Computed values

Within r2SCAN+rVV10, GaCr3Te8 in P-3m1 is found to have a largest atom-resolved magnetic moment of 3.12 μ_B, a saturation magnetic polarisation J_s of 0.00 T, an abs((N_↑ − N_↓)/(N_↑ + N_↓)) at E_F of 0.00 % and a ferromagnetic stabilization energy relative to the lowest competing magnetic order of -29 meV per magnetic atom.

Within r2SCAN, La4FeIr5 in Pbam is found to have a largest atom-resolved magnetic moment of 2.97 μ_B, a saturation magnetic polarisation J_s of 0.00 T, an abs((N_↑ − N_↓)/(N_↑ + N_↓)) at E_F of 0.00 % and a ferromagnetic stabilization energy relative to the lowest competing magnetic order of -26 meV per magnetic atom.

Within r2SCAN, CoIr in R-3m is found to have a largest atom-resolved magnetic moment of 2.07 μ_B, a saturation magnetic polarisation J_s of 0.00 T, an abs((N_↑ − N_↓)/(N_↑ + N_↓)) at E_F of 0.00 % and a ferromagnetic stabilization energy relative to the lowest competing magnetic order of -19.6 meV per magnetic atom.

Within HSE06, Cu2ThUN2Se2 in Pmma is found to have a largest atom-resolved magnetic moment of 1.65 μ_B, a saturation magnetic polarisation J_s of 0.00 T and a ferromagnetic stabilization energy relative to the lowest competing magnetic order of -2 meV per magnetic atom.

HgNi15TiSi7O32 in Cm was studied in r2SCAN+U, where its largest atom-resolved magnetic moment equals 1.71 μ_B, its saturation magnetic polarisation J_s equals 0.00 T and its ferromagnetic stabilization energy relative to the lowest competing magnetic order equals -3 meV per magnetic atom.

Within r2SCANh, Ni9O14 in P-1 is found to have a largest atom-resolved magnetic moment of 1.60 μ_B, a saturation magnetic polarisation J_s of 0.00 T and a ferromagnetic stabilization energy relative to the lowest competing magnetic order of -5 meV per magnetic atom.

Within r2SCAN+U+rVV10, Ni4MnRe2As4TeO26 in P-1 (remark: the magnetic order is undecided) is found to have a largest atom-resolved magnetic moment of 2.50 μ_B, a saturation magnetic polarisation J_s of 0.03 T and a ferromagnetic stabilization energy relative to the lowest competing magnetic order of -6 meV per magnetic atom.

Within r2SCAN+U, Mg3CdV4F16 in Cmmm is found to have a largest atom-resolved magnetic moment of 2.29 μ_B, a saturation magnetic polarisation J_s of 0.00 T and a ferromagnetic stabilization energy relative to the lowest competing magnetic order of -20 meV per magnetic atom.

La4ScAu2Bi in I4/mcm was studied in r2SCAN+rVV10 (remark: the magnetic order is undecided), where its largest atom-resolved magnetic moment equals 0.08 μ_B, its saturation magnetic polarisation J_s equals 0.05 T and its abs((N_↑ − N_↓)/(N_↑ + N_↓)) at E_F equals 32 %.

Within r2SCAN+U, CuMgTi2O6 in P-1 is found to have a largest atom-resolved magnetic moment of 0.67 μ_B, a saturation magnetic polarisation J_s of 0.00 T and a ferromagnetic stabilization energy relative to the lowest competing magnetic order of -5 meV per magnetic atom.

In experiments on FePd (CuAuI type, P4/mmm), the ordered moment is 2.85 μB (for Fe). In experiments on FePd (L1_0, P4/mmm), the saturation magnetisation is 1.382 T (298 K). Within r2SCAN, FePd in P-3m1 is found to have a largest atom-resolved magnetic moment of 3.26 μ_B, a saturation magnetic polarisation J_s of 1.44 T, an abs((N_↑ − N_↓)/(N_↑ + N_↓)) at E_F of 44 % and a ferromagnetic stabilization energy relative to the lowest competing magnetic order of 14.7 meV per magnetic atom.

Within r2SCAN+rVV10, Rb2SrB3CN2 in C2 (remark: the magnetic order is undecided) is found to have a largest atom-resolved magnetic moment of 0.06 μ_B, a saturation magnetic polarisation J_s of 0.02 T and an abs((N_↑ − N_↓)/(N_↑ + N_↓)) at E_F of 5 %.

Sc23TaTe12S24 in Pmm2 was studied in HSEsol (remark: the magnetic order is undecided), where its largest atom-resolved magnetic moment equals 0.76 μ_B and its saturation magnetic polarisation J_s equals 0.02 T.

Within r2SCAN+U, Ni9MnO10 in C2/m is found to have a largest atom-resolved magnetic moment of 4.18 μ_B, a saturation magnetic polarisation J_s of 0.19 T and a ferromagnetic stabilization energy relative to the lowest competing magnetic order of -102 meV per magnetic atom.

Within r2SCAN, Fe5Te4 in I4/m is found to have a largest atom-resolved magnetic moment of 2.93 μ_B, a saturation magnetic polarisation J_s of 0.00 T, an abs((N_↑ − N_↓)/(N_↑ + N_↓)) at E_F of 0.00 % and a ferromagnetic stabilization energy relative to the lowest competing magnetic order of -9 meV per magnetic atom.

Within r2SCAN+rVV10, KGd3O2NI3 in Fmmm is found to have a largest atom-resolved magnetic moment of 6.84 μ_B, a saturation magnetic polarisation J_s of 0.00 T and a ferromagnetic stabilization energy relative to the lowest competing magnetic order of -8 meV per magnetic atom.

Within HSEsol, Ba15EuNi16O32 in Pm (remark: the magnetic order is undecided) is found to have a largest atom-resolved magnetic moment of 6.75 μ_B and a saturation magnetic polarisation J_s of 0.08 T.

GdY17Ga6O36 in Cm was studied in r2SCAN (remark: the magnetic order is undecided), where its largest atom-resolved magnetic moment equals 6.77 μ_B.

Within r2SCAN+U+rVV10, PbFe7(SO4)8(OH)7·H2O in P1 is found to have a largest atom-resolved magnetic moment of 4.05 μ_B, a saturation magnetic polarisation J_s of 0.00 T and a ferromagnetic stabilization energy relative to the lowest competing magnetic order of -60 meV per magnetic atom.

GdGa18B5N24 in P1 was studied in r2SCAN (remark: the magnetic order is undecided), where its largest atom-resolved magnetic moment equals 6.81 μ_B, its saturation magnetic polarisation J_s equals 0.16 T and its ferromagnetic stabilization energy relative to the lowest competing magnetic order equals 0.0 meV per magnetic atom.

CrTi2N3 in I4/mmm was studied in r2SCAN, where its largest atom-resolved magnetic moment equals 2.23 μ_B, its saturation magnetic polarisation J_s equals 0.00 T, its abs((N_↑ − N_↓)/(N_↑ + N_↓)) at E_F equals 0.00 % and its ferromagnetic stabilization energy relative to the lowest competing magnetic order equals -18 meV per magnetic atom.

Ca7MnTaW7O32 in P1 was studied in r2SCAN+U+rVV10 (remark: the magnetic order is undecided), where its largest atom-resolved magnetic moment equals 3.38 μ_B.

Within r2SCAN, CaGdLuO4 in Pnma (remark: the magnetic order is undecided) is found to have a largest atom-resolved magnetic moment of 6.88 μ_B, a saturation magnetic polarisation J_s of 0.87 T and a ferromagnetic stabilization energy relative to the lowest competing magnetic order of 0.0 meV per magnetic atom.

MnHfO3 in R3c was studied in r2SCANh, where its largest atom-resolved magnetic moment equals 4.15 μ_B, its saturation magnetic polarisation J_s equals 0.00 T and its ferromagnetic stabilization energy relative to the lowest competing magnetic order equals -30 meV per magnetic atom.